DFT results

DFT-PBEsol gives randomly placed Cl atoms on C sites in TaC in Fm-3m (2.9 per 100 lattice sites, or 6% of the C sites) a shortest distance from Cl to the nearest Cl of 2.77 Å, a shortest distance from Cl to the nearest C of 2.97 Å, a shortest distance from Cl to the nearest Ta of 2.33 Å, a shortest distance from C to the nearest C of 2.97 Å, a shortest distance from C to the nearest Ta of 1.99 Å and a shortest distance from Ta to the nearest Ta of 2.78 Å.
DFT-PBEsol predicts that randomly placed Cl atoms on C sites in WC (tungsten carbide) in P-6m2, No. 187 (2.9 defects per 100 lattice sites, i.e. 6% of the C sublattice) has a shortest distance from Cl to the nearest Cl of 4.14 Å, a shortest distance from Cl to the nearest C of 2.79 Å, a shortest distance from Cl to the nearest W of 2.27 Å, a shortest distance from C to the nearest C of 2.80 Å, a shortest distance from C to the nearest W of 2.13 Å and a shortest distance from W to the nearest W of 2.74 Å.